Simulation summary

Within transition-state theory on r²SCAN+rVV10, the reaction Ru(EtCp)2 → C14H17Ru* + H* (by C-H scission, with the H going to the surface's O; Ru(EtCp)2 = bis(ethylcyclopentadienyl)ruthenium) on (2×1) oxygen-covered W(110) surface (½ ML in threefold sites) (1.13 nm² supercell, gas pressure 10 Pa) (remark: this method missed its lab check on sticking probabilities; the product can fall back, so it assumes a further step that takes 1 s; with estimated vibrations) is found to have a log10 of the net rate per site in s⁻¹, ignoring competing reactions (150 °C) of -3.7, a log10 of the net rate per site in s⁻¹, ignoring competing reactions (250 °C) of -5.7, a log10 of the net rate per site in s⁻¹, ignoring competing reactions (350 °C) of -7.0 and a log10 of the net rate per site in s⁻¹, ignoring competing reactions (450 °C) of -8.0.

The reaction O-H* + NiCp2 → O-Ni(C5H5)* + CpH (NiCp2 = bis(cyclopentadienyl)nickel) on amorphous SiO2 with 4.1×10¹⁴ OH/cm² (cell footprint 1.45 nm²) was studied in r²SCAN+rVV10 (remark: this method missed its lab check on barriers; one patch of a glass that a learned potential made; the adsorbed and transition states count from slightly different forms of the surface; the reference surface relaxed to a lower form; the slab has a lower form), where its activation barrier (from the adsorbed state) equals 1.06 eV.

The reaction O-H* + WOCl4 → O-WOCl3* + HCl at a full inhibitor layer of aniline (bound by aniline + OH* → C6H6N* + H2O; 4.5 per nm²) on amorphous Al2O3 with 7.2 OH per nm² (1.11 nm² cell) was studied in HSE06-D3(BJ)//r²SCAN+rVV10 (remark: not checked against measurements; from a constrained structure, not a true saddle; its electronic state is in doubt; one patch of a glass that a learned potential made; the slab has a lower form), where its transition-state energy (relative to the separated reactants) equals 3.35 eV, its activation barrier (from the adsorbed state) equals 3.90 eV and its shift of the transition-state energy by the inhibitor (inhibited less uninhibited surface, each at its best site) equals 4.85 eV.

Within transition-state theory on rev-vdW-DF2//r²SCAN+rVV10, the reaction [C12H28NSi]* + Ru(EtCp)2 → EtCp* + [C12H28NSi]Ru(EtCp)* (Ru(EtCp)2 = bis(ethylcyclopentadienyl)ruthenium) at a full inhibitor layer of (dimethylamino)dimethyl(octyl)silane (bound by SiMe2(nOct)(NMe2) → SiC12H28N* + ½ H2; 1.1 per nm²) on clean (100) surface of TiN (1.78 nm² supercell, gas pressure 10 Pa) (remark: not checked against measurements; from a constrained structure, not a true saddle; its electronic state is in doubt; the final products' energy is unknown; with estimated vibrations) is found to have a log10 of the net rate per site in s⁻¹, ignoring competing reactions (150 °C) of -56.5, a log10 of the net rate per site in s⁻¹, ignoring competing reactions (250 °C) of -45.9 and a log10 of the net rate per site in s⁻¹, ignoring competing reactions (350 °C) of -38.7.

Within transition-state theory on r²SCAN+rVV10, the reaction C8H18O3P* + H2O → OctPO3H2 + OH* at a full inhibitor layer of octylphosphonic acid (bound by OctPO3H2 → PC8H18O3* + ½ H2; 5.7 per nm²) on bare (0001) face of ruthenium (1.57 nm² supercell, gas pressure 10 Pa) (remark: this method missed its lab check on layers' densities and losses; a higher saddle may lie on the way; includes a rearrangement of the surface; other bonds change too) is found to have a log10 of the net rate per site in s⁻¹, ignoring competing reactions (150 °C) of -30.6, a log10 of the net rate per site in s⁻¹, ignoring competing reactions (250 °C) of -24.7, a log10 of the net rate per site in s⁻¹, ignoring competing reactions (350 °C) of -20.7 and a log10 of the net rate per site in s⁻¹, ignoring competing reactions (450 °C) of -17.8.

Within transition-state theory on r²SCAN+rVV10, the reaction O-H* + Hf(NO3)4 → O-Hf(NO3)3* + HNO3 at a full inhibitor layer of acetic acid (bound by AcOH + OH* → C2H3O2* + H2O; 6.7 per nm²), less one molecule per cell, on amorphous HfO2 with 6.7×10¹⁴ OH/cm² (1.19 nm² supercell, gas pressure 10 Pa) (remark: not checked against measurements; a surface atom is drawn up, over an unknown barrier; from a constrained structure, not a true saddle; one patch of a glass that a learned potential made; with estimated vibrations) is found to have a Arrhenius activation energy of the reaction from the adsorbed state (250 °C) of 1.25 eV, a log10 of the prefactor of the reaction from the adsorbed state in s⁻¹ (250 °C) of 13.1, a log10 of the rate constant of the reaction from the adsorbed state in s⁻¹ (250 °C) of 1.0, a log10 of the reverse rate constant in s⁻¹ (250 °C) of 9.0 and a log10 of the reaction probability per collision (250 °C) of -4.6.

Within transition-state theory on optB88-vdW//r²SCAN+rVV10, the reaction Hf(MeCp)2Me2 → Hf(MeCp)2Me* + Me* (Hf(MeCp)2Me2 = dimethylbis(methylcyclopentadienyl)hafnium) on bare (110) face of molybdenum (1.12 nm² supercell, gas pressure 10 Pa) (remark: r2SCAN+rVV10 missed its lab check on sticking probabilities; crowded by its periodic images; from a constrained structure, not a true saddle; other bonds change too; the adsorbed molecule has a nearly broken bond; the product can fall back, so it assumes a further step that takes 1 s; with estimated vibrations) is found to have a log10 of the net rate per site in s⁻¹, ignoring competing reactions (150 °C) of 4.1, a log10 of the net rate per site in s⁻¹, ignoring competing reactions (250 °C) of 3.7, a log10 of the net rate per site in s⁻¹, ignoring competing reactions (350 °C) of 3.2 and a log10 of the net rate per site in s⁻¹, ignoring competing reactions (450 °C) of 1.2.

Tricarbonyl(trimethylenemethane)ruthenium adsorbed on a full inhibitor layer of 1,3-diisopropylimidazol-2-ylidene (bound by IiPr → IiPr*; 1.3 per nm²), less one molecule per cell, on bare Cu(111) (1.48 nm² cell, gas at 10 Pa) was studied in transition-state theory on rev-vdW-DF2//r²SCAN+rVV10 (remark: not checked against measurements; with estimated vibrations), where its log10 of the equilibrium fractional coverage by the intact molecule, ignoring reactions (250 °C) equals -9.0.